formula & space group & system & method & remark & result \\
\hline
Bi$_{3}$SbTe$_{6}$ & - & ultrathin sheet, biaxial in-plane strain ε = +1.2% & PET-OMat-S (machine-learned potential) & - & elastic strain energy 1.860 meV per atom; average in-plane stress σ$_{2D}$ (+ tensile, − compressive) 0.716 N/m \\
GaAl4P5 & R3m & +2% biaxial strain in the (0001) plane & GFN1-xTB (tight binding) & - & elastic strain energy 7.711 meV per atom; average in-plane stress (σ$_{xx}$ + σ$_{yy}$)/2 (tensile > 0) 2.787 GPa \\
Ge$_{7}$Si$_{5}$ & Cm, No. 8 & -3.6% biaxial strain parallel to (001), zero out-of-plane strain & PET-OMat-S (machine-learned potential) & - & elastic strain energy 33.15 meV per atom; average in-plane stress (σ$_{xx}$ + σ$_{yy}$)/2 (tensile > 0) -7.172 GPa \\
BiSbSe$_{3}$ & R3m, No. 160 & (0001) in-plane biaxial strain of +0.5% & PBE+D3(BJ) & - & elastic strain energy 0.365 meV per atom; average in-plane stress (σ$_{xx}$ + σ$_{yy}$)/2 (tensile > 0) 0.428 GPa \\
Ni2Cu3 & C2/m & -4.5% biaxial strain in the (001) plane, other dimensions held & PET-OMAD-S (machine-learned potential) & - & elastic strain energy 65.72 meV per atom; average in-plane stress (σ$_{xx}$ + σ$_{yy}$)/2 (tensile > 0) -24.34 GPa \\
Zr$_{2}$SrBaO$_{6}$ & Pmm2, No. 25 & -1% [100] uniaxial strain & PET-OMat-S (machine-learned potential) & - & elastic strain energy 1.210 meV per atom; uniaxial tensile stress (negative in compression) -2.596 GPa \\
AlInO$_{3}$ & C2/m, No. 12 & +1.5% [001] uniaxial strain & MACE-MPA-0+D3(BJ) (machine-learned potential) & - & elastic strain energy 1.727 meV per atom; uniaxial tensile stress (negative in compression) 3.099 GPa \\
ReK$_{2}$Cl$_{3}$Br$_{3}$ & R3m, No. 160 & +4.5% shear deformation between [0001] and [1$\bar{1}$00] & MACE-MPA-0 (machine-learned potential) & - & elastic strain energy -1.647 meV per atom; shearing stress 0.310 GPa \\
AgMo & P4/mmm, No. 123 & +2.4% biaxial strain parallel to (001), zero out-of-plane strain & PET-OMat-S (machine-learned potential) & - & elastic strain energy 21.62 meV per atom; average in-plane stress (σ$_{xx}$ + σ$_{yy}$)/2 (tensile > 0) 8.418 GPa \\
LaYAl2O6 & P4/mmm & +1.5% biaxial strain in the (001) plane & PW91 & - & elastic strain energy 5.174 meV per atom; average in-plane stress (σ$_{xx}$ + σ$_{yy}$)/2 (tensile > 0) 5.382 GPa \\
Bi$_{2}$Pt$_{3}$Se$_{2}$ & I2$_{1}$3, No. 199 & +1% [110] uniaxial strain & SevenNet-0 (machine-learned potential) & - & elastic strain energy -3.004 meV per atom; uniaxial tensile stress (negative in compression) 0.331 GPa \\
SnTiSr$_{2}$O$_{6}$ & I4/m, No. 87 & +1% [110] uniaxial strain & DFT (PBE) & - & elastic strain energy 0.797 meV per atom; uniaxial tensile stress (negative in compression) 2.138 GPa \\
IrVSi$_{2}$ & Pmc2$_{1}$, No. 26 & (001) in-plane biaxial strain of -3% & PET-MAD-S 1.6 (machine-learned potential) & - & elastic strain energy 12.62 meV per atom; average in-plane stress (σ$_{xx}$ + σ$_{yy}$)/2 (tensile > 0) -5.103 GPa \\
Co$_{3}$Nb$_{3}$Ge$_{2}$Si & P$\bar{6}$2m, No. 189 & (10$\bar{1}$0) in-plane biaxial strain of -1% & PET-OMat-S (machine-learned potential) & - & elastic strain energy 2.838 meV per atom; average in-plane stress (σ$_{xx}$ + σ$_{yy}$)/2 (tensile > 0) -3.251 GPa \\
ZnMn$_{2}$CdSe$_{4}$ & Pm, No. 6 & +3% biaxial strain parallel to (100), zero out-of-plane strain & MACE-MPA-0 (machine-learned potential) & - & elastic strain energy 14.71 meV per atom; average in-plane stress (σ$_{xx}$ + σ$_{yy}$)/2 (tensile > 0) 2.829 GPa \\
SrCu2O2 & I41/amd & +1% biaxial strain in the (110) plane & PBE+D4 & - & elastic strain energy 1.227 meV per atom; average in-plane stress (σ$_{xx}$ + σ$_{yy}$)/2 (tensile > 0) 1.308 GPa \\
SnTiSe$_{4}$ & Imma, No. 74 & -2.25% biaxial strain parallel to (001), zero out-of-plane strain & PET-MAD-S 1.6 (machine-learned potential) & - & elastic strain energy 7.699 meV per atom; average in-plane stress (σ$_{xx}$ + σ$_{yy}$)/2 (tensile > 0) -2.333 GPa \\
Ag3As & P63cm & +3% biaxial strain in the (0001) plane & PET-OMAD-S (machine-learned potential) & - & elastic strain energy 12.15 meV per atom; average in-plane stress (σ$_{xx}$ + σ$_{yy}$)/2 (tensile > 0) 3.560 GPa \\
Li8SrCaB4O12 & P2/m & +1.5% shear strain between [001] and [010] & DFT (PBE) & - & elastic strain energy 0.214 meV per atom; shearing stress 0.406 GPa \\
Li6CoMnN4 & I222 & +1.5% biaxial strain in the (001) plane, other dimensions held & PET-OMat-S (machine-learned potential) & - & elastic strain energy 3.171 meV per atom; average in-plane stress (σ$_{xx}$ + σ$_{yy}$)/2 (tensile > 0) 3.643 GPa \\
Ti$_{2}$SrCaO$_{6}$ & Pmm2, No. 25 & (001) in-plane biaxial strain of -1% & r2SCAN meta-GGA & - & elastic strain energy 2.287 meV per atom; average in-plane stress (σ$_{xx}$ + σ$_{yy}$)/2 (tensile > 0) -3.020 GPa \\
dicalcium cuprate & Immm, No. 71 & +2.4% shear deformation between [001] and [100] & SevenNet-l3i5 (machine-learned potential) & - & elastic strain energy 0.945 meV per atom; shearing stress 0.985 GPa \\
Pb$_{4}$S$_{3}$Se & Cmmm, No. 65 & (001) in-plane biaxial strain of -1.5% & HSE06 hybrid DFT & doubtful: it includes the strain energy of another functional's geometry & elastic strain energy 0.100 meV per atom \\
Co2 O4 Pd1 Pt1 & P2/m & +2.25% biaxial strain parallel to (010), zero out-of-plane strain & PET-MAD-S 1.6 (machine-learned potential) & - & elastic strain energy 19.39 meV per atom; average in-plane stress (σ$_{xx}$ + σ$_{yy}$)/2 (tensile > 0) 12.86 GPa \\